Computed values

Crystal; Case; Method; Remark; Result
oxidation of the Ge–Si bond in Ge(SiH3)(OH)2-SiH3 (a cluster model of SiGe) by aqueous H2O2 in the presence of F⁻; 3 extra explicit H2O, preassociated etchant at 1 mol/L, multistep oxidation; PBE0-D3(BJ)/SMD//B3LYP-D4; "this method missed its lab check; ωB97M-V's barriers for Ge and SiGe are far above those from measured etch rates"; "effective activation Gibbs energy at 25 °C (maximum rise above the lowest preceding minimum, reactants included) 67.1 kJ mol⁻¹; log10 of the Eyring rate constant per bond (s⁻¹) at 25 °C and 1 M preassociated etchant 1.0"
cleavage of the Si–C bond in Si(CH3)2(OH)-CH3, a molecular model of low-k organosilicate glass, by the OH⁻ ion in water; direct reaction in 1 M etchant without forming an adduct, 3 extra explicit solvent waters; DLPNO-CCSD(T)/CBS//B3LYP-D4 plus ωB97M-V/SMD solvation; "this method missed its lab check; B3LYP-D4 and ωB97M-V disagree, so the saddle may be misplaced"; "effective activation Gibbs energy at 25 °C (maximum rise above the lowest preceding minimum, reactants included) 145.5 kJ mol⁻¹; log10 of the Eyring rate constant per bond (s⁻¹) at 25 °C and 1 M etchant -12.7"
reaction of H2O2 with WO2(OH)–OWO2OH (model compound for WO3) in water that cleaves the W–O linkage but not the reagent's O–O bond; 3 extra explicit H2O, [etchant] = 1 M, incoming ligand coordinates to the metal first; PBE0-D3(BJ)/SMD//B3LYP-D4; "this method missed its lab check; a lower path may exist; the metal has fewer neighbors than in many solids, so may react far more easily than its film; the metal may hold too few waters; ωB97M-V's barriers on metals are below measured ones; forms with a further bridge, which can be much lower, were left out"; "effective activation Gibbs energy at 25 °C (maximum rise above the lowest preceding minimum, reactants included) 51.5 kJ mol⁻¹; log10 of the Eyring rate constant per bond (s⁻¹) at 25 °C and 1 M etchant 3.8"
Si–O scission (cluster: Si(CH3)3-OSiH3, model for: low-k OSG, etchant: H2SO4, solvent: water); 3 additional explicit water molecules, 1 M preassociated etchant, direct pathway without adduct formation; r2SCAN-D4/SMD//B3LYP-D4; this method missed its lab check; "effective activation Gibbs energy at 25 °C (maximum rise above the lowest preceding minimum, reactants included) 100.4 kJ mol⁻¹; log10 of the Eyring rate constant per bond (s⁻¹) at 25 °C and 1 M preassociated etchant -4.8"
splitting of the silicon model compound Si(SiH3)(OH)2-SiH3 at the Si-Si bond by HCl in water; 3 additional explicit water molecules, 1 M preassociated etchant, direct pathway without adduct formation; LC-ωPBE-D3(BJ)/SMD//B3LYP-D4; this method missed its lab check; "effective activation Gibbs energy at 25 °C (maximum rise above the lowest preceding minimum, reactants included) 119.4 kJ mol⁻¹; log10 of the Eyring rate constant per bond (s⁻¹) at 25 °C and 1 M preassociated etchant -8.1"
Si-Si cleavage by OH⁻(aq) in silicon modeled as the SiH3-SiH3 cluster; with 3 extra explicit water molecules and 1 M etchant, via an associative route; ωB97M-V/C-PCM//B3LYP-D4; this method missed its lab check; "effective activation Gibbs energy at 25 °C (maximum rise above the lowest preceding minimum, reactants included) 43.5 kJ mol⁻¹; log10 of the Eyring rate constant per bond (s⁻¹) at 25 °C and 1 M etchant 5.2"
aqueous cleavage of the Si-O bond of Si(OSi(OH)3)2F-OSi(OH)3 (a cluster model of SiO2) by HF with H3O⁺; explicit solvation by 3 extra waters, 1 molar etchant in preassociated form, associative channel; LC-ωPBE-D3(BJ)/SMD//B3LYP-D4; this method missed its lab check; "effective activation Gibbs energy at 25 °C (maximum rise above the lowest preceding minimum, reactants included) 71.6 kJ mol⁻¹; log10 of the Eyring rate constant per bond (s⁻¹) at 25 °C and 1 M preassociated etchant 0.2"
aqueous cleavage of the Si-N bond of Si(SiH3)(NH2)2-NHSiH3 (a cluster model of silicon-rich nitride) by HF; 3 extra explicit H2O, [etchant] = 1 M, associative alternative to the lowest pathway found; PBE0-D3(BJ)/SMD//B3LYP-D4; "this method missed its lab check; ωB97M-V's Si-N barriers are far below those from measured etch rates"; effective activation Gibbs energy at 25 °C (maximum rise above the lowest preceding minimum, reactants included) 75.2 kJ mol⁻¹
the aqueous cleavage of the Ge-Si bond of GeH(SiH3)2-SiH3 (a cluster model of SiGe) by F⁻; 3 further explicit waters, etchant at 1 mol/L, direct path with no adduct; r2SCAN-D4/SMD//B3LYP-D4; "this method missed its lab check; ωB97M-V's barriers for Ge and SiGe are far above those from measured etch rates"; "effective activation Gibbs energy at 25 °C (maximum rise above the lowest preceding minimum, reactants included) 180.3 kJ mol⁻¹; log10 of the Eyring rate constant per bond (s⁻¹) at 25 °C and 1 M etchant -18.8"
the aqueous cleavage of the Si-Si bond of SiH(SiH3)2-SiH3 (a cluster model of silicon) by HF2⁻; 3 further explicit waters, etchant at 1 mol/L, associative path; r2SCAN-D4/SMD//B3LYP-D4; this method missed its lab check; "effective activation Gibbs energy at 25 °C (maximum rise above the lowest preceding minimum, reactants included) 113.0 kJ mol⁻¹; log10 of the Eyring rate constant per bond (s⁻¹) at 25 °C and 1 M etchant -7.0"
H2SO4-mediated Si–O bond scission in the SiO2 model cluster Si(OH)2F-OSi(OH)3 in water; explicit solvation by 3 extra waters, 1 molar etchant in preassociated form, associative channel; r2SCAN-D4/SMD//B3LYP-D4; this method missed its lab check; "effective activation Gibbs energy at 25 °C (maximum rise above the lowest preceding minimum, reactants included) 67.8 kJ mol⁻¹; log10 of the Eyring rate constant per bond (s⁻¹) at 25 °C and 1 M preassociated etchant 0.9"
reaction in which OH⁻ cleaves the Si–O bond of the borosilicate glass model fragment SiF3-OB(OH)2 in an aqueous medium; 3 extra explicit H2O, [etchant] = 1 M, associative alternative to the lowest pathway found; LC-ωPBE-D3(BJ)/SMD//B3LYP-D4; this method missed its lab check; effective activation Gibbs energy at 25 °C (maximum rise above the lowest preceding minimum, reactants included) 57.0 kJ mol⁻¹